First-principles data

With HSE06, we obtain for C incorporated on the O sublattice (4-fold site) in CaIrO3-type magnesium metagermanate (1 out of 30) a substitutional energy of 8.50 eV.
Calculations on Hg incorporated on the Ga sublattice in Ir-Ga compound Ir7Ga in Fm-3m (1 out of 4) with r²SCAN+SOC yield a substitutional energy of 2.44 eV.
Calculations on O incorporated on the N sublattice in Zr2TiMo3N6 (zirconium titanium molybdenum nitride) in P312 (1 out of 18) with GAM (remark: doubtful: it includes the strain energy of another functional's geometry) yield a substitutional energy of -2.06 eV.
With r2SCAN, we obtain for C incorporated on the N sublattice (site 2 of 2) in TaCrN (tantalum chromium nitride) in P31m (1 out of 9) a substitutional energy of 0.87 eV.
Calculations on I incorporated on the Te sublattice (site 3 of 5) in MgHg3ZnTe5 (magnesium mercury zinc telluride) in Cm (1 out of 15) with PET-OMat-S (machine-learned potential) yield a substitutional energy of 0.01 eV.
With HSE06, we obtain for Co incorporated on the Cu sublattice in NaCuZrS3 (sodium copper zirconium sulfide) in Cmcm (1 out of 6) a substitutional energy of -0.33 eV.
With r2SCAN, we obtain for Ti incorporated on the Sb sublattice in a sheet of SbBO3 (1 out of 6) a substitutional energy of -3.16 eV.
With optB88-vdW, we obtain for Sc incorporated on the Ba sublattice in LiBaP (lithium barium phosphide) in P-6m2 (1 out of 8) (remark: doubtful: it includes the strain energy of another functional's geometry) a substitutional energy of 1.68 eV.
With rVV10, we obtain for Sb incorporated on the Sn sublattice (site 2 of 2) in ZrTaSn2S8 (zirconium tantalum tin sulfide) in P2/m (1 out of 4) a substitutional energy of 0.96 eV.
Calculations on V substituting for Ta in Ti2TaSi6 in C222 (1 in 4) with PBEsol yield a substitutional energy of 0.17 eV.
Calculations on Sb incorporated on the Bi sublattice in Ga4As3Bi in P-43m (1 out of 4) with rVV10 (remark: doubtful: it includes the strain energy of another functional's geometry) yield a substitutional energy of -0.54 eV.
With r²SCAN+D3(BJ), we obtain for As substituting for Se (next to 3 Bi) in Ba2Bi2Se5 in P-3m1 (1 in 20) a substitutional energy of 1.68 eV.
With PBEsol, we obtain for Ti substituting for Fe in LiLa2FeO6 in R-3 (1 in 4) (remark: not the ground state) a substitutional energy of -3.86 eV.
With r2SCAN, we obtain for Fe incorporated on the Ti sublattice (8-fold site) in Ti5Ge3 (titanium germanide) in P6_3/mcm (1 out of 20) a substitutional energy of 1.24 eV.
With r²SCAN+SOC, we obtain for As incorporated on the S sublattice (next to 2 Ca and 4 Sn) in CaSn3S4 (calcium tin sulfide) in Cmmm (1 out of 16) (remark: doubtful: it includes the strain energy of another functional's geometry) a substitutional energy of 1.27 eV.
Calculations on P incorporated on the As sublattice (site 2 of 4) in Mn4As6S3 in R3m (1 out of 12) with rMS-RPBEl (remark: doubtful: it includes the strain energy of another functional's geometry) yield a substitutional energy of -0.21 eV.
With optPBE-vdW, we obtain for Sn incorporated on the Al sublattice in Hf-Rh-Al compound HfRhAl in Pnma (1 out of 8) (remark: doubtful: it includes the strain energy of another functional's geometry) a substitutional energy of 0.98 eV.
With r²SCAN+D3(BJ), we obtain for Ti incorporated on the In sublattice (site 3 of 7) in In7AlP2Sb6 in Pm (1 out of 14) a substitutional energy of 0.46 eV.
With HSE06+D3(BJ), we obtain for V substituting for Nb in Ta2NbMoSe8 in P-6m2 (1 in 4) (remark: doubtful: it includes the strain energy of another functional's geometry) a substitutional energy of -0.56 eV.
Calculations on Sn incorporated on the P sublattice (site 4 of 4) in InAl2BP4 in Pm (1 out of 16) with PBEsol yield a substitutional energy of 0.71 eV.
With PET-OMat-S (machine-learned potential), we obtain for Al incorporated on the Sn sublattice in Au-In-Sn compound AuInSn in P4_2/mmc (1 out of 8) a substitutional energy of -0.13 eV.
With HSE06, we obtain for P incorporated on the O sublattice in hexagonal zirconium monoxide in P-62m (1 out of 18) a substitutional energy of 5.37 eV.
With SCAN+rVV10, we obtain for Sn incorporated on the Sb sublattice (site 3 of 3) in ordered In0.6Ga0.4Sb in F222 (1 out of 15) (remark: doubtful: it includes the strain energy of another functional's geometry) a substitutional energy of 0.61 eV.
Calculations on Al incorporated on the Ni sublattice in L12 trinickel silicide (1 out of 24) with OFR2 (remark: doubtful: it includes the strain energy of another functional's geometry) yield a substitutional energy of -0.19 eV.